Calculated properties

1. Ru4RhPt3 in P4mm: HISS computed bandgap energy 0.0 eV
2. W5Mo in C2/m, (100) face, 9.5 Å slab: PBEsol (remark: doubtful: this method may have relaxed the cell to another structure than the given one) surface formation energy 4.3 J m-2
3. Cs2KRbIn4O4 in P1: MACE-MPA-0 (machine-learned potential) cell volume per atom 28 Å³/atom
4. ZnTe in P6_422, Sn_Te, 1 out of 12: HSE06 (remark: doubtful) net spin magnetisation per cell 0.500 μB, maximum local spin moment 0.076 μB
5. BaIrGa2 in R-3m, (11-20) surface, 12.8 Å film: HISS density of states within about 0.2 eV of the Fermi energy 0.420 states/eV per atom
6. LaSc5Zn4 in P4/mmm: PBEsol formation enthalpy -0.3 eV/atom
7. Zr2Al2Si2C5 in R-3m, Ga substituting for Al, 12.5% Ga: PBEsol (remark: doubtful: differences from other cells or methods may come from unequal k-meshes, smearings or other settings) density of states within about 0.4 eV of the Fermi energy 0.139 states/eV per atom
8. Na3Sr3P2Sb in P-62m: PBEsol cell volume per atom 27 Å³/atom
9. SrZnGa in Imm2, neutral Ar_i, 24-atom supercell, referenced to the pure elements: HSE06 (remark: doubtful: it includes the strain energy of another functional's geometry) ΔEf 3.9 eV
10. CuFe2Ge2 in Pmma, neutral V_Cu, 30-atom supercell, referenced to the pure elements: PBEsol (remark: doubtful) ΔEf 0.7 eV
11. CdI2-type ZrTe2, Mg_Zr, 1 out of 9: LDA (VWN) (remark: doubtful) density of states within about 0.4 eV of the Fermi energy 0.334 states/eV per atom
12. MgRhIn2 in Cmcm, (001) face, 4.2 Å slab: r2SCAN (remark: doubtful) density of states within about 0.2 eV of the Fermi energy 0.906 states/eV per atom
13. Ti3VC3 in Cmcm: PET-MAD-S 1.6 (machine-learned potential) bulk modulus K 175 GPa
14. Sn5SiGe8 in Cm: r2SCAN volumetric mass density 5.336 g/cc, mean distance to the closest neighbouring atom 2.530 angstrom, unit-cell parameter a 14.01 angstrom, cell parameter along the b axis 4.225 angstrom, cell parameter along the c axis 12.71 angstrom, angle between the a and c axes of the conventional cell 95.76 deg
15. ilmenite-type MgSiO3, Pb_Si, 1 out of 8: LDA computed max. energy gap near EF 3.357 eV, computed ε(lowest unoccupied) − ε(highest occupied) 3.357 eV [experiment: undoped MgSiO3 (enstatite, Pbca): band gap = 8.8 eV (300 K, normal-incidence specular reflectance)]
16. Zr2Mo2C3 in R3m, (11-20) face, 7.9 Å slab: r2SCAN density of states within about 0.2 eV of the Fermi energy 0.602 states/eV per atom
17. Hf5TaFe4 in P4/mmm, (110) face, 8.8 Å slab: r2SCAN density of states within about 0.2 eV of the Fermi energy 0.818 states/eV per atom
18. TiTa6Nb2 in P-3m1, (0001) face, 17.0 Å slab: HSEsol (remark: doubtful: it includes the strain energy of another functional's geometry) surface formation energy 3.0 J m-2
19. Ta3C2 in R-3m, (11-20) face, 9.4 Å slab: HSE06 density of states within about 0.2 eV of the Fermi energy 0.441 states/eV per atom
20. InGa2AsSb2 in Imm2, (010) face, 12.9 Å slab: HISS computed bandgap energy 1.3 eV
21. ordered Cd0.25Zn0.25Hg0.5S0.25Te0.75 in Amm2: Stillinger-Weber (force field) cell volume per atom 30 Å³/atom
22. IrNi3B2, (100) slab, thickness ≈ 11 Å, indexed as {111} in the underlying cubic cell, Co substituted for the outermost Ir: PBEsol density of states within about 0.2 eV of the Fermi energy 0.694 states/eV per atom, spin polarization near the Fermi level -30.75 %, maximum local spin moment 1.073 μB
23. CoAg3Cu2 in C2/m, (110) face, 10.3 Å slab: r2SCAN mean distance to the closest neighbouring atom 2.540 angstrom, vertical distance between the film's topmost and bottommost nuclei 9.673 angstrom, minimum nearest-neighbour distance 2.391 angstrom
24. Sc2TiRh5B2 in P4/mbm: r2SCAN unit-cell parameter a 9.268 angstrom, cell parameter along the c axis 3.117 angstrom [experiment: a = 9.297, c = 3.089 Å (298 K)]